First-principles data

Formula, Space group, Functional, Result
FeV₂S₄, #12, r2SCAN, largest atomic moment 3.34 μB; magnetisation 0.00 T; size of the spin polarisation at Fermi level 100 %; lead of parallel spins over the best other order -54 meV per magnetic atom
HfMoO4, Cmmm, r2SCAN0, calculated least direct gap 2.55 eV; density 7.87 g/cm³; energy above competing phases 55 meV/atom
MgSc₆Si₂S₁₄, #143, r2SCAN, density 3.06 g/cm³; energy above competing phases 109 meV/atom; cohesive energy 5.00 eV/atom
Sr₅Si₂N₆, #15, r2SCAN, energy of formation -1.20 eV/atom